Calculated properties

Crystal	Space group	Case	Method	Remark	Result
CHOH adsorbate on CoSi₂(111), Si-terminated	-	-	optB88-vdW//rev-vdW-DF2	the same calculation in rev-vdW-DF2 missed its lab check	reaction energy to form it from the gases CH₄, H₂O and H₂ 1.58 eV
a-HfO₂ between two TiN(001) contacts (5.2 extra O/nm²)	-	Cl on N's site (in the electrode's outer plane; nearest its centre are Cl at 0.0 Å, Ti at 2.4 Å and Ti at 2.4 Å) in a stack	PBEsol on r2SCAN geometries	atoms' shifts narrowly missed their lab check; one small model of the interface; the stack has a lower, rebuilt form; includes a wider rearrangement of the stack; atoms move off their sites	defect-induced N 1s BE shift without final-state effects (mean of 2 atoms 3.1 Å from the defect center, higher signed value of the 2 site types there) 0.08 eV; defect-induced N 1s XPS binding energy shift in the initial-state approximation for the one atom of the lower-valued of 2 types located 3.2 Å from the center of the defect 0.04 eV; initial-state N 1s core-electron binding energy shift (ΔCEBE) induced by the defect on one atom lying 3.2 Å from its centre, the higher in value of 2 classes at that radius 0.17 eV
aqueous conversion of [Cd(NH2OH)(H2O)5]²⁺ (octahedral, singlet, ligand bound by 1 amine N, protonated at O on N) to [Cd(NH2OH)(H2O)4]²⁺ (trigonal bipyramidal, singlet, ligand bound by 1 amine N, protonated at O on N)	-	balanced by liquid water; ligand, in any protonation state: hydroxylamine	PBE0-D3(BJ)/SMD//B3LYP-D4 with no outer waters	not checked against measurements	ΔG° at 25 °C 9.1 kJ/mol
amorphous HfO₂ with 6.7 OH/nm²	-	reaction [C4H9O3P]H* + Hf(OtBu)4 → [C4H9O3P]Hf(OtBu)3* + tBuOH (Hf(OtBu)4 = tetrakis(tert-butoxo)hafnium) at a full inhibitor layer of butylphosphonic acid (bound by BuPO3H2 + OH* → PC4H10O3* + H2O; 3.3 per nm²), less one molecule per cell,, 1.19 nm² supercell, gas pressure 10 Pa	transition-state theory on ωB97M-V//r2SCAN+rVV10	not checked against measurements; one patch of a glass that a learned potential made; with estimated vibrations	log10 of the reactive uptake coefficient at 250 °C -4.1
the reaction MoN* → Mo* + N* on Mo/N-terminated β-Mo2N(001)	-	-	RPBE//rev-vdW-DF2	this method puts whole depositions too far uphill	surface reaction energy ΔE, each adsorbate in its own cell 0.34 eV
Zr2Ag	I4/mmm	r2SCAN structure	r2SCAN+SOC + Boltzmann transport with a constant mean free path	not checked against measurements	transverse ordinary magnetoresistance Δρ/ρ0 (three-axis mean, B × mean free path = 100 T·nm) 0.86 %; transverse ordinary magnetoresistance Δρ/ρ0 (three-axis mean, B × mean free path = 1000 T·nm) 37 %; orbital Δρ/ρ (B ∥ I, three-axis average, Bℓ = 100 T nm) 0.53 %; orbital Δρ/ρ (B ∥ I, three-axis average, Bℓ = 1000 T nm) 18 %
reaction IrCp(CO)* → Ir(CO)* + (Cp)* on Ir(111)	-	-	harmonic transition-state theory on rev-vdW-DF2	this method missed its lab check on barriers	log10 of the forward rate constant in s⁻¹ at 200 °C 6.9; log10 of the forward rate constant in s⁻¹ at 300 °C 7.7; log10 of the forward rate constant in s⁻¹ at 400 °C 8.3; log10 of the reverse rate constant in s⁻¹ at 300 °C, per site at unit coverages 9.0
FeH₂(CO)₄ → FeH₂(CO)₃ + CO (gas phase)	-	-	ωB97M-V//ωB97X-D3(BJ)	not checked against measurements	bond dissociation energy (BDE) at 0 K 1.76 eV